Computed values

| Crystal | Symmetry | Case | Method | Result | expt. |
|---|---|---|---|---|---|
| monoclinic Sr2SiO4 | - | substitutional Ni on the Si site, site fraction 1/4 | HSE06 | lattice constant a 5.721 Å; lattice constant b 7.109 Å; lattice constant c 11.04 Å; mean distance from the doped site to its 4 nearest neighbours 1.779 Å; change in volume per atom 1.428 % | - |
| WIr2Ga | - | (110)-cut slab, thickness ≈ 10 Å | PBEsol | lattice constant a 3.982 Å; lattice constant b 7.185 Å; mean distance to the nearest neighbour 2.589 Å; height between the outermost atoms 8.784 Å | - |
| rhombohedral BiFeO3 | R3c, no. 161 | - | r2SCAN | lattice constant a 5.578 Å; lattice constant c 13.87 Å | a = 5.571, c = 13.872 Å (R3c, ceramic, 298 K, XRD Rietveld refinement) |
| Pt2Mg3 | C2/m, no. 12 | - | r2SCAN | lattice constant a 7.696 Å; lattice constant b 4.438 Å; lattice constant c 5.374 Å; density 8.380 g/cm³; mean distance to the nearest neighbour 2.676 Å; mean distance from Mg to its 6 nearest neighbours 2.756 Å | - |
| orthorhombic PtSi | - | - | r2SCAN | lattice constant a 5.612 Å; lattice constant b 3.613 Å; lattice constant c 5.948 Å | a = 5.93 Å (oP8, on the paper's own axes) |
| Ta4Nb2TiC7 | Cm, no. 8 | - | r2SCAN | lattice constant a 10.45 Å; lattice constant b 3.147 Å; lattice constant c 9.437 Å | - |
| TaWMoN3 | P3 | Sb substituting for Mo, 1 in 6 | r2SCAN | lattice constant a 5.186 Å; lattice constant c 2.911 Å; mean distance from the doped site to its 6 nearest neighbours 2.327 Å; change in volume per atom 2.510 % | - |
| Nb5BSi3 | P6_3/mcm, no. 193 | - | r2SCAN | lattice constant a 7.632 Å; lattice constant c 5.267 Å | - |